Computed values

Calculations on a free-standing HfO2 slab (parent phase: monoclinic P21/c, orientation: (-111), cation layers: 6) (bare, doped with 2 Nd for Hf and 1 O vacancy per 44 Å² cell, dopants in the outermost cation layer) with one-shot HSE06 on r2SCAN+rVV10 orbitals and geometries (remark: not checked against measurements) yield a solution energy (taking up hexagonal Nd2O3 and giving off monoclinic HfO2) of -0.554 eV per Nd.